Simulation summary

When In incorporated on the Ir sublattice (In_Ir) in L12 Ir3Ta (1 of 24 replaced) is calculated with optB88-vdW (remark: doubtful: it includes the strain energy of another functional's geometry), the substitution energy is 1.86 eV.

When Au incorporated on the Cu sublattice (Au_Cu) in bismuth cuprate in I4/mmm, No. 139 (1 of 5 replaced) is calculated with BEEF-vdW (remark: doubtful: it includes the strain energy of another functional's geometry), the substitution energy is 1.00 eV.

When Ti incorporated on the Al sublattice (Ti_Al) (next to 6 Al and 6 Co) in Al5Co2 in P63/mmc, No. 194 (1 of 20 replaced) is calculated with GGA-PBEsol, the substitution energy is 0.22 eV.

When Li incorporated on the Ni sublattice (Li_Ni) in NiFe2B2 in P4/mbm, No. 127 (1 of 8 replaced) is calculated with MACE-MPA-0 (machine-learned potential), the substitution energy is 0.26 eV.